Simulation summary

r2SCAN+SOC run on YbIr, slab model of the (110) surface, about 12 Å thick finished: WF = 3.53 eV
HSE06 run on La3RhSe2 in I4/mmm, No. 139, (001) surface, 8.9 Å film finished: WF = 2.73 eV
vdW-DF2 run on TaIr5 in Cmmm, No. 65, (010) surface, 5.8 Å film finished: WF = 5.45 eV
MS-PBEl run on CaMg3 in P6_3/mmc, No. 194, (10-11) surface, 7.9 Å film finished: WF = 3.34 eV
HSE06 run on Ca3IrAl3Si2, slab model of the (10-10) surface, about 12 Å thick (on the ordered crystal's own axes), with Ba for the outermost Ca finished: WF = 2.14 eV
LDA run on Sc4ZrRu5 in P4/mmm, No. 123, (110) surface, 6.8 Å film finished: WF = 4.06 eV
PBEsol run on Hf2Ti2SnS10, Cl substitutional on S (next to 1 Sn and 2 Ti) in a sheet, 1 in 30 finished: WF = 5.59 eV
r2SCAN run on Y2Fe3Al in P6_3/mmc, No. 194, (10-10) surface, 4.5 Å film finished: WF = 2.79 eV
AM05 run on Ba3Zn2Ge4, slab model of the (110) surface, about 8 Å thick (on the ordered crystal's own axes), with Hg for the outermost Zn (remark: doubtful) finished: WF = 2.47 eV
HSE06 run on EuPdP in P6_3/mmc, No. 194, (11-20) surface, 6.2 Å film (remark: doubtful: the cells may be in different spin or electronic states, so their differences needn't come from the stated change) finished: WF = 3.88 eV
LDA run on SrSc4Zn5, slab model of the (110) surface, about 7 Å thick (on the ordered crystal's own axes) finished: WF = 2.85 eV
HSE06 run on TiTa4Mo5 in P4/mmm, No. 123, (110) surface, 9.0 Å film finished: WF = 4.76 eV
MS-PBEl run on NbPtGe in P-6m2, No. 187, (11-20) surface, 12.9 Å film finished: WF = 4.56 eV
PBEsol run on ScAg4 in I4/m, No. 87, (110) surface, 13.8 Å film finished: WF = 4.38 eV
r2SCAN+SOC run on Ba2Sr6Au in Fm-3m, No. 225, (111) surface, 21.1 Å film finished: WF = 2.54 eV
HSE06 run on SrAg2GeSi in I4mm, (100) surface, 4.4 Å film finished: WF = 3.26 eV
HSE06 run on PdAuNiSn2 in P3m1, No. 156, (11-20) surface, 8.7 Å film finished: WF = 4.58 eV
HSE12s run on Ta6Mo, (10-11) film, about 8 Å thick ({653} on the underlying cubic axes) (remark: doubtful: this k-mesh is coarse for a metal) finished: WF = 3.91 eV
HSE06 run on Pd6Cu5Ge, slab model of the (010) surface, about 13 Å thick (on the ordered crystal's own axes), with Pt for the outermost Cu finished: WF = 5.56 eV
HISS run on Ba3Ag4Sn2 in C2/m, (010) surface, 7.2 Å film finished: WF = 3.21 eV
PBEsol run on Y4CoPd in C2/c, No. 15, (010) surface, 13.1 Å film finished: WF = 3.08 eV
PBEsol run on MgMnGe, slab model of the (100) surface, about 8 Å thick, with Ga for the outermost Mg finished: WF = 4.56 eV
PBEsol run on TiPt in P4/mmm, No. 123, (110) surface, 13.8 Å film finished: WF = 4.38 eV
r2SCAN+SOC run on Ca2YZn3 in P4/mmm, No. 123, (110) surface, 10.1 Å film finished: WF = 3.26 eV
PBEsol run on TiRu5Si4 in P4/mmm, No. 123, (110) surface, 8.3 Å film finished: WF = 4.86 eV
MS-B86bl run on Mg3PdZn in C2/m, (110) surface, 8.7 Å film finished: WF = 3.43 eV
HSE06 run on NbNi8, slab model of the (100) surface, about 11 Å thick ({110} on the underlying cubic axes), with Co for the outermost Ni (remark: doubtful) finished: WF = 4.32 eV
r2SCAN+SOC run on MoGeSi in P4/nmm, No. 129, (100) surface, 6.8 Å film finished: WF = 4.74 eV
PBEsol run on Hf5Fe4Pd in P4/mmm, No. 123, (101) surface, 9.1 Å film finished: WF = 4.00 eV
HSE06 run on FePt4Pd in P4/mmm, No. 123, (110) surface, 7.7 Å film finished: WF = 5.19 eV
r2SCAN run on ScPdNiGa in F-43m, No. 216, (110) surface, 10.9 Å film finished: WF = 3.94 eV
HSE06 run on Pt2NiSi4 in R-3m, (11-20) surface, 9.4 Å film finished: WF = 4.95 eV